the (100) Cr2CdTe4 surface in Fd-3m was studied in r2SCAN meta-GGA (remark: may be polar), where its surface energy per unit area equals 0.5 J/m^2. the (10-12) Tc2CrC2 surface in P6_3/mmc (without spin polarization) was studied in r2SCAN meta-GGA, where its surface energy per unit area equals 3.4 J/m^2. The (110) surface of Cs2TiMo3O12 in P1 was studied in r2SCAN meta-GGA, where its surface energy per unit area equals 0.1 J/m^2. Within r2SCAN meta-GGA, the (110) surface of Ba9La2Ti12O36 in Cm is found to have a surface energy per unit area of 1.0 J/m^2. Within DFT (PBEsol), the (110) Rh2ZrY4N surface in C2/c is found to have a surface energy per unit area of 1.4 J/m^2. Within r2SCAN+rVV10, the (01-12) surface of RbPbF3 in R3c is found to have a surface energy per unit area of 0.2 J/m^2. the (001) Al7Ti surface in P4/mmm was studied in r2SCAN meta-GGA, where its surface energy per unit area equals 1.0 J/m^2. the (121) GaIn4Ru20Sc15 surface in I4/m was studied in r2SCAN meta-GGA, where its surface energy per unit area equals 1.9 J/m^2. Within r2SCAN meta-GGA, the (21-31) Be4Co3B2 surface in P-62m (without spin polarization) is found to have a surface energy per unit area of 2.4 J/m^2. Within r2SCAN+rVV10, the (012) Cu2BaO4 surface in Fmmm is found to have a surface energy per unit area of 0.5 J/m^2. the (31-1) GeSiB5 surface in C2 was studied in r2SCAN+rVV10 (remark: may be polar), where its surface energy per unit area equals 2.3 J/m^2. Within r2SCAN meta-GGA, the (102) Ir3Co2Fe3 surface in P4/mmm is found to have a surface energy per unit area of 2.6 J/m^2. Within r2SCAN+rVV10, the (100) LaPb4KSe6 surface in I4_1/amd is found to have a surface energy per unit area of 0.3 J/m^2. the (20-21) Cu4Hf3Si2 surface in P-62m was studied in r2SCAN meta-GGA, where its surface energy per unit area equals 2.1 J/m^2. Within r2SCAN meta-GGA, a (10-11)-oriented surface of potassium metaborate (KBO2) in R-3c is found to have a surface energy per unit area of 0.3 J/m^2. the (11-1) Pd5BaSb4 surface in C2/m was studied in r2SCAN meta-GGA, where its surface energy per unit area equals 0.6 J/m^2. the (101) GaCdHg2CuTe5 surface in C222_1 was studied in r2SCAN+rVV10, where its surface energy per unit area equals 0.4 J/m^2. Within r2SCAN meta-GGA, the (11-23) surface of Ca2Rh3In in R-3m is found to have a surface energy per unit area of 1.2 J/m^2. Within r2SCAN meta-GGA, the (010) surface of CuBS2 in Cc is found to have a surface energy per unit area of 0.5 J/m^2. The (011) surface of KZnInSbAs in Pnma was studied in r2SCAN+rVV10, where its surface energy per unit area equals 0.5 J/m^2. Within r2SCAN meta-GGA, the (0001) RhSmCa2 surface in P3m1 is found to have a surface energy per unit area of 0.4 J/m^2. Within DFT (PBEsol), the (131) surface of Hf2TiPt3Zn3 in Cmcm is found to have a surface energy per unit area of 1.9 J/m^2. Within r2SCAN meta-GGA, the (112) β-cristobalite-type germania surface in I-42d is found to have a surface energy per unit area of 1.3 J/m^2. Within r2SCAN+U, the (021) Mn2NiHgO6 surface in C2/m is found to have a surface energy per unit area of 1.0 J/m^2. Within r2SCAN meta-GGA, the (101) ZnAg2SiTe4 surface in I-4 is found to have a surface energy per unit area of 0.3 J/m^2. the (11-2) MgRb2GeTe4 surface in C2/c was studied in r2SCAN+rVV10 (remark: perhaps lowered by a distortion), where its surface energy per unit area equals 0.2 J/m^2. A (001)-oriented surface of germanium disulfide (GeS2) in P-4m2 was studied in r2SCAN+rVV10, where its surface energy per unit area equals 0.1 J/m^2. Within r2SCAN meta-GGA, the (100) InSc2S4 surface in Fd-3m is found to have a surface energy per unit area of 0.4 J/m^2. Within r2SCAN meta-GGA, the (100) CoFe5B2 surface in Pmn2_1 is found to have a surface energy per unit area of 2.8 J/m^2. the (20-23) Nb4BAs3 surface in P6_3/mmc was studied in DFT (PBEsol), where its surface energy per unit area equals 2.4 J/m^2. Within r2SCAN+rVV10, the (10-10) AcKS2 surface in P6_3/mmc is found to have a surface energy per unit area of 0.6 J/m^2. the (111) Tc2TiSi surface in Fm-3m was studied in r2SCAN meta-GGA, where its surface energy per unit area equals 2.6 J/m^2.